The (11-20) surface of YPdAs in P63mc (4.3 Å film) was studied in TASK, where its E_vac − E_VBM equals 4.14 eV. A thin film exposing the (10-10) face of magnesium cadmium zinc sulfide MgCd3Zn2S6 (about 12 Å thick ({11-20} on the underlying hexagonal axes), with Se for the outermost S) was studied in TM, where its E_vac − E_VBM equals 6.14 eV. Within PBEsol, the (11-20) surface of MgZn2SSe2 in P3m1 (4.0 Å film) is found to have an E_vac − E_VBM of 5.97 eV. Within HSE06, the (101) surface of SnGe4 in I41/a (9.9 Å film, hydrogen-capped) is found to have an E_vac − E_VBM of 4.88 eV. A (100) slab of tetragonal lead tin selenide PbSnSe2 in P4/nmm, tetragonal (6.5 Å film) was studied in MS0, where its E_vac − E_VBM equals 4.39 eV. A two-dimensional crystal of monoclinic HfZrSSe3 in Cm, monoclinic (1 layer) was studied in HISS, where its E_vac − E_VBM equals 6.65 eV. The (010) surface of fergusonite LuNbO4 in C2/c (16.2 Å film) was studied in HISS+SOC, where its E_vac − E_VBM equals 8.93 eV. Within r²SCAN+SOC, a (010) slab of monoclinic Cu2HgGeS3Te in Cm, monoclinic (7.9 Å film) is found to have an E_vac − E_VBM of 5.59 eV. A (11-20) slab of rhombohedral KScSeTe in R3m, rhombohedral (8.2 Å film) was studied in HLE17, where its E_vac − E_VBM equals 5.47 eV. Within r²SCAN+rVV10, a (001) slab of monoclinic lead sesquioxide (Pb2O3) in P2_1/c, monoclinic (7.2 Å film) is found to have an E_vac − E_VBM of 5.70 eV. A two-dimensional crystal of niobium tin sulfide NbSn3S8 was studied in r2SCAN (remark: doubtful: the k-points may have missed a band edge, or a crossing of bands), where its E_vac − E_VBM equals 5.82 eV. Within mBEEF, a (11-20) slab of rhombohedral potassium rhodium selenide KRhSe2 in R3m, rhombohedral (7.7 Å film) is found to have an E_vac − E_VBM of 3.96 eV. A (110) slab of triclinic NaBH3 in P-1, triclinic (11.2 Å film) was studied in LDA, where its E_vac − E_VBM equals 5.28 eV. A two-dimensional crystal of monoclinic HfS2Br2 in C2/m, monoclinic (2 layers) was studied in LDA, where its E_vac − E_VBM equals 6.20 eV. Within HSEsol, a neutral S vacancy in a sheet of AlSCl (36-atom cell) (remark: doubtful) is found to have an E_vac − E_VBM of 8.26 eV. Within GAM, the (010) surface of Zn5S2SeTe2 in Cm (4.0 Å film) is found to have an E_vac − E_VBM of 5.73 eV.